Simulation summary

Calculations on Se substituting for Br in Cs2GeCl5Br in I4mm (1 in 4) with r2SCAN0 yield a theoretical energy separation between the highest filled and lowest empty states of 2.649 eV, a total magnetization of the cell of 1 μ_B and a largest on-site spin moment of 0.555 μ_B.

With r2SCAN, we obtain for the (110) surface of Ti2FePt in P4/mmm (8.1 Å film) a γ_surf of 2.21 J/m².

Calculations on a Sc3IrGa5(10-10) slab in P-62m (5.7 Å film) with HSE06 yield an electronic DOS in a window of about ±0.2 eV centered on the Fermi energy of 0.751 states/eV per atom.

With HSE06, we obtain for a CaMgSb(100) slab in I4/mmm (6.6 Å film) a theoretical energy gap of 0.00 eV.

With HSE06, we obtain for the point defect Ni(Pd) (9-fold site) in CaPd4Ga6 in P-6m2 (1 in 12) an electronic DOS in a window of about ±0.4 eV centered on the Fermi energy of 0.293 states/eV per atom.

Calculations on TiAlN in I-4m2 with PBEsol+DMFT yield a largest persistent d-electron local moment in the paramagnet of 0.200 μ_B, a maximum instantaneous local moment of a d shell of 1.551 μ_B and a quasiparticle mass enhancement 1/Z of 1.257.

Calculations on the point defect F(N) (site 1 of 2) in γ-Nb4N3 (1 in 15) with HSE06 yield a substitution energy of 0.93 eV.

Calculations on a (110) film of MnNi2Al3 (about 8 Å thick, with Zn for the outermost Al) with r2SCAN yield a magnetic moment of 0.64 Bohr magnetons per atom.

Calculations on pentacopper silicide in Cm with MS-B86bl yield an electronic DOS in a window of about ±0.4 eV centered on the Fermi energy of 0.300 states/eV per atom.

With HSE06, we obtain for a CaLa5Au6(001) slab in Immm (15.7 Å film) (remark: doubtful: it includes the strain energy of another functional's geometry) a γ_surf of 0.74 J/m².

Calculations on a CrRu3(11-20) slab in P-6m2 (8.0 Å film) with r2SCAN+rVV10 yield a γ_surf of 3.50 J/m².

Calculations on Ga substituting for Sn in MgPbSnSe3 in P3m1 (1 in 4) with r2SCAN yield an a-axis length of 4.120 angstrom, a unit cell dimension c of 10.34 angstrom, an average distance from the dopant site to its 6 nearest neighbors of 2.933 angstrom and an atomic volume change ΔΩ/Ω0 of -2.086 %.

Calculations on a gadolinium monosilicide(010) slab in Pnma (3.8 Å film) with PBEsol+U (remark: doubtful: it includes the strain energy of another functional's geometry) yield a γ_surf of 1.36 J/m².

Calculations on the point defect Si(P) in potassium difluorophosphate in Pnma (1 in 4) with PBE0 yield a theoretical largest Eg near the Fermi energy of 4.102 eV, a theoretical energy separation between the highest filled and lowest empty states of 3.483 eV, a total magnetization of the cell of 1 μ_B and a largest on-site spin moment of 0.420 μ_B.

Calculations on the point defect Ga(Ta) in cubic tantalum monocarbide (1 in 27) with r2SCAN+SOC yield a substitution energy of 3.58 eV.

Calculations on a CaPd2Sb(110) slab in Pnma (7.8 Å film) with r2SCAN yield an average nearest-neighbor distance of 2.708 angstrom, a geometric slab thickness excluding atomic radii of 6.655 angstrom and a shortest nearest-neighbor distance of 2.604 angstrom.

With r2SCAN, we obtain for Rh4NiZnIn2 in P4/mmm an a-axis length of 4.370 angstrom and a unit cell dimension c of 6.167 angstrom.

With r2SCAN+SOC, we obtain for Sn substituting for Al (next to 3 Ag and 9 Al) in AgAl in R-3m (1 in 16) (remark: doubtful) an electronic DOS in a window of about ±0.4 eV centered on the Fermi energy of 0.263 states/eV per atom.

With HSE06+D3(BJ), we obtain for a sheet of TaMnTe2 in P21/c (1 layer) a magnetic moment of 0.69 Bohr magnetons per atom.

With HSE06, we obtain for NbPt9Zn2 in P4/mmm an electronic DOS in a window of about ±0.4 eV centered on the Fermi energy of 0.482 states/eV per atom.

With rev-vdW-DF2, we obtain for Zr3Zn3N in Fd-3m an electronic DOS in a window of about ±0.4 eV centered on the Fermi energy of 0.666 states/eV per atom.

Calculations on a Cs2CaCdI6(10-10) slab in P-3m1 (14.3 Å film) with r2SCAN yield a γ_surf of 0.07 J/m².

Calculations on a Hf2MnRh(110) slab in Fm-3m (6.7 Å film) with HSE06 (remark: doubtful: it includes the strain energy of another functional's geometry) yield a γ_surf of 1.64 J/m².

Calculations on Y3ScAg2 in P4/mmm with PET-OMat-S (machine-learned potential) yield a volume per atom of 25.6 A^3/atom.